{"compound": "V3Ba2O9", "space_group": "P2_1", "method": "r2SCAN+U", "remark": "without scattering by spins", "κ_ph,a (300 K, r2SCAN+U BTE) [W m⁻¹ K⁻¹]": 0.71, "b-axis lattice thermal conductivity κ_l at T = 300 K from Boltzmann transport theory at the r²SCAN+U level [W m⁻¹ K⁻¹]": 1.09, "c-axis lattice thermal conductivity at 300 K from the Boltzmann transport equation with r2SCAN+U [W m⁻¹ K⁻¹]": 0.87, "largest eigenvalue of κ_lat (r2SCAN+U, phonon BTE, T = 300 K) [W m⁻¹ K⁻¹]": 1.09, "average lattice thermal conductivity of the isotopically pure crystal at 300 K (BTE, r2SCAN+U) [W m⁻¹ K⁻¹]": 0.88}
{"compound": "rhombohedral lead metaniobate", "space_group": "R3m", "method": "HSE06", "calculated smallest direct band-gap energy E_g,dir [eV]": 3.98}
{"compound": "HfGd2O5", "space_group": "Cmcm", "system": "temperature: 300", "method": "Boltzmann equation in PET-OMat, on a structure that the potential relaxed and DFT didn't", "remark": "without scattering by spins", "MLIP-BTE κ_l ∥ b at 300 K [W m⁻¹ K⁻¹]": 5.49, "c-axis lattice thermal conductivity at 300 K from the Boltzmann transport equation with a machine-learned potential [W m⁻¹ K⁻¹]": 8.66}
{"compound": "Cd4Te3Se", "space_group": "P-43m", "method": "r2SCAN+rVV10", "r2SCAN Boltzmann-transport lattice thermal conductivity κ_l along the best-conducting direction at 300 K [W m⁻¹ K⁻¹]": 3.36}
{"compound": "TiHfGe4", "space_group": "Amm2", "method": "r2SCAN", "bulk modulus B_0 [GPa]": 118}
{"compound": "CuSrLi", "space_group": "Pnma", "system": "start: r²SCAN", "method": "G₀W₀@r2SCAN", "G0W0 quasiparticle lifetime of electrons 2 eV above the Fermi level [fs]": 3.3, "electron inelastic mean free path λ at 2 eV in the G0W0 approximation [nm]": 1.1, "G0W0 hole lifetime at 2 eV [fs]": 11.9, "inelastic mean free path (IMFP) of 2 eV holes from G₀W₀ [nm]": 0.8, "electron inelastic mean free path λ at 5 eV in the G0W0 approximation [nm]": 0.3}
{"compound": "ScAl3N4", "space_group": "Cm", "method": "Meep, on r2SCAN with the gap of HSE06", "flat-lens zone efficiency η under 365 nm illumination [%]": 75.8}
{"compound": "CoFe7", "space_group": "Im-3m", "method": "r2SCAN+DMFT at 600 K with a fixed double counting, paramagnetic, from the conductivity under 0.5 eV", "ħω_p (DMFT, σ(ω) integrated from 0 to 0.5 eV) [eV]": 5.50}